DFT results

We ran harmonic transition-state theory on r2SCAN+rVV10//rev-vdW-DF2 on bond cleavage in HCHO* to yield HCO* and H* on Rh(111) with an acetylacetonate adlayer of 1.9 ligands nm⁻² (1.57 nm² cell, acac: acetylacetonate) (remark: the same calculation in rev-vdW-DF2 missed its lab check on clean surfaces' barriers; any barrier to entering the layer is left out; the slab's lower magnetic state isn't used) and found that its log10(sr) at 300 °C, with sr the reactive sticking coefficient without blocking by the layer is 0.0.
When the surface reaction SiF3N(CH3)2* → SiF2N(CH3)2* + F* on the Si-terminated PtSi(011) surface (axes b < a < c) is calculated with harmonic transition-state theory on rev-vdW-DF2 (remark: this method missed its lab check on barriers), the log10 of the fraction of gas-phase collisions with the surface that lead to reaction at 300 °C is -2.6.
When the reaction HCOOH* → CHOH* + O* on Ru(0001) precovered with 5.9 CH3 per nm² (1.02 nm² cell) is calculated with harmonic transition-state theory on RPBE//rev-vdW-DF2 (remark: any barrier to entering the layer is left out), the log10(sr) at 300 °C, with sr the reactive sticking coefficient without blocking by the layer is -15.7.
We ran harmonic transition-state theory on r2SCAN+rVV10//rev-vdW-DF2 on the reaction Ni(acac)2* → Ni(CH3C(O)CHC(CH2)O)(acac)* + H* on Ni/Si-terminated NiSi(111) precovered with 5.2 Cl per nm² (1.54 nm² cell, acac: acetylacetonate) (remark: the same calculation in rev-vdW-DF2 missed its lab check on clean surfaces' barriers; the layer rearranges into a higher form than its reference, and a lower one may exist; the search may have missed a lower arrangement of the layer; any barrier to entering the layer is left out; may be too fast, as any rise to the separated fragments isn't counted) and found that its log10(sr) at 300 °C, with sr the reactive sticking coefficient without blocking by the layer is -5.8.
We ran harmonic transition-state theory on optB88-vdW//rev-vdW-DF2 on the reaction NiCp(NO)* → Ni(cyclo[CCHCHCHCH])(NO)* + H* on Ni-terminated δ-Ni2Si(100) (axes b < a < c) precovered with 13.4 Si per nm² (1.05 nm² cell) (remark: the same calculation in rev-vdW-DF2 missed its lab check on clean surfaces' barriers; the surface itself rearranges; may be too fast, as any rise to the separated fragments isn't counted) and found that its log10 of the fraction of gas-phase collisions with the surface that lead to reaction at 300 °C is 0.0.
When H loss from SiH4* to give SiH3* and H* on the Si-terminated (110) facet of Mo3Si already carrying 17.7 F adatoms per nm² (1.35 nm² cell) is calculated with harmonic transition-state theory on r2SCAN+rVV10//rev-vdW-DF2 (remark: the same calculation in rev-vdW-DF2 missed its lab check on clean surfaces' barriers; the barrier may be too high, as the path starts above the reactants' lowest state; the surface itself rearranges; the layer rearranges into a higher form than its reference, and a lower one may exist), the log10(sr) at 300 °C, with sr the reactive sticking coefficient without blocking by the layer is -22.7.
We ran harmonic transition-state theory on optB88-vdW//rev-vdW-DF2 on the H abstraction step Mo((CH3)3CN)2Cl2* → Mo(CH3C(CH2)(CH3)N)((CH3)3CN)Cl2* + H* on molybdenum(110) at an Al precoverage of 14.3 nm⁻² (1.75 nm² cell) (remark: the same calculation in rev-vdW-DF2 missed its lab check on clean surfaces' barriers; may be too fast, as any rise to the separated fragments isn't counted) and found that its log10 of the fraction of gas-phase collisions with the surface that lead to reaction at 300 °C is 0.0.
We ran harmonic transition-state theory on r2SCAN+rVV10//rev-vdW-DF2 on the reaction Ti(CH3CH(CH3)O)4* → Ti(CH3CH(CH3)O)3(CH3C(CH3)O)* + H* on Si-terminated C54-TiSi2(111) precovered with 13.2 H per nm² (1.82 nm² cell) (remark: the same calculation in rev-vdW-DF2 missed its lab check on clean surfaces' barriers; the layer has a lower arrangement that the search missed; the surface itself rearranges; the layer rearranges into a higher form than its reference, and a lower one may exist; the search may have missed a lower arrangement of the layer; may include a further rebuilding of the surface; may be too fast, as any rise to the separated fragments isn't counted) and found that its log10(sr) at 300 °C, with sr the reactive sticking coefficient without blocking by the layer is -7.2.
We ran harmonic transition-state theory on RPBE//rev-vdW-DF2 on the reaction NH3* → NH2* + H* on Ir(111) precovered with 2.5 Me-amd per nm² (1.61 nm² cell, Me-amd: N,N'-dimethylacetamidinate) (remark: any barrier to entering the layer is left out) and found that its log10(sr) at 300 °C, with sr the reactive sticking coefficient without blocking by the layer is -10.2.
When the reaction SiHCl3* → SiCl3* + H* on Co/Si-terminated CoSi(100) precovered with 13.7 Si per nm² (1.17 nm² cell) is calculated with harmonic transition-state theory on RPBE//rev-vdW-DF2 (remark: may be too fast, as any rise to the separated fragments isn't counted), the log10 of the fraction of gas-phase collisions with the surface that lead to reaction at 300 °C is -13.9.
We ran harmonic transition-state theory on r2SCAN+rVV10//rev-vdW-DF2 on the reaction Al(CH3)3* → Al(CH3)2* + CH3* on Al/Co-terminated CoAl(110) precovered with 6.6 Cl per nm² (0.91 nm² cell) (remark: the same calculation in rev-vdW-DF2 missed its lab check on clean surfaces' barriers; the saddle has no imaginary mode on a rigid slab; the energy of spin polarization is rev-vdW-DF2's; the layer rearranges into a higher form than its reference, and a lower one may exist; any barrier to entering the layer is left out; the slab's lower magnetic state isn't used; DFT didn't follow the whole path) and found that its log10(sr) at 300 °C, with sr the reactive sticking coefficient without blocking by the layer is -3.1.
When the reaction AlH3(N(CH3)3)* → AlH3* + N(CH3)3* on Al/Sc-terminated Al3Sc(111) precovered with 3.0 (Cp) per nm² (2.03 nm² cell) is calculated with harmonic transition-state theory on rev-vdW-DF2 (remark: this method missed its lab check on clean surfaces' barriers; may include a further rebuilding of the surface; no saddle was found on the path; may be too fast, as any rise to the separated fragments isn't counted), the log10(sr) at 300 °C, with sr the reactive sticking coefficient without blocking by the layer is 0.0.
We ran harmonic transition-state theory on r2SCAN+rVV10//rev-vdW-DF2 on the elementary step SiH3Cl* → SiH3* + Cl* on RuSi(110) (CsCl structure, Ru/Si termination) precovered with 13.4 O nm⁻² (0.97 nm² cell) (remark: the same calculation in rev-vdW-DF2 missed its lab check on clean surfaces' barriers; the layer has a lower arrangement that the search missed; the barrier may be too high, as the path starts above the reactants' lowest state; the surface itself rearranges; counts from the reactant's rearranged layer; the top may be too high, as its layer is in a higher form than the reactant's; may include a further rebuilding of the surface) and found that its log10(sr) at 300 °C, with sr the reactive sticking coefficient without blocking by the layer is -22.2.
When the reaction SiHCl3* → SiHCl2* + Cl* on Si-terminated TaSi2(10-12) precovered with 7.9 Cl per nm² (1.53 nm² cell) is calculated with harmonic transition-state theory on r2SCAN+rVV10//rev-vdW-DF2 (remark: the same calculation in rev-vdW-DF2 missed its lab check on clean surfaces' barriers; the layer has a lower arrangement that the search missed; the surface itself rearranges; counts from the reactant's rearranged layer; the top may be too high, as its layer is in a higher form than the reactant's; may include a further rebuilding of the surface; may be too fast, as any rise to the separated fragments isn't counted), the log10(sr) at 300 °C, with sr the reactive sticking coefficient without blocking by the layer is -21.2.
When HCl* dissociation to Cl* + H* on Cl-precovered (8.6 nm⁻²) Al-terminated Al3Ta(110) (1.4 nm² cell) is calculated with harmonic transition-state theory on RPBE//rev-vdW-DF2 (remark: the layer has a lower arrangement that the search missed; the surface itself rearranges; may include a further rebuilding of the surface), the log10(sr) at 300 °C, with sr the reactive sticking coefficient without blocking by the layer is -12.8.
When the reaction Ru(acac)2(CO)2* → Ru(CH3C(O)CC(CH3)O)(acac)(CO)2* + H* on Al-terminated RuAl(100) precovered with 14.9 Al per nm² (1.61 nm² cell, acac: acetylacetonate) is calculated with harmonic transition-state theory on rev-vdW-DF2 (remark: this method missed its lab check on clean surfaces' barriers; the layer is metastable; may be too fast, as any rise to the separated fragments isn't counted), the log10 of the fraction of gas-phase collisions with the surface that lead to reaction at 300 °C is -6.4.